First-principles data

[MACE-MPA-0 (machine-learned potential)] SnGeSb₄Te₈ (space group No. 2), neutral Sb-on-Te antisite defect (site 1 of 4), relative to the pure elements, supercell of 28 atoms: ΔEf = -0.09 eV
[r2SCAN+SOC] TaTi2Se6 (space group C2/m), sheet, 2 layers: N(E) within ~0.2 eV of EF = 0.424 states/eV per atom